With r2SCAN, we obtain for S-doped Ag Σ5 (310)[001] symmetric tilt grain boundary (fcc) (substituting on the most open Ag site, one solute atom per 1.07 nm²) (remark: this method missed its lab check) a segregation energy relative to a substitutional site in bulk Ag (negative = favorable segregation) of -0.10 eV.